formula & symmetry & system & theory & average nearest-neighbor outward relaxation at the defect site [Å] & largest displacement of a host atom [Å] \\
\hline
Cr₂ZrHf₂N₅ & #166 & Hf_{Cr}[0], 40-atom cell & r²SCAN & 0.055 & 0.086 \\
Nb₆Ta₂Ti & #12 & V_{Ta}[0], 36-atom cell & r²SCAN & -0.026 & 0.219 \\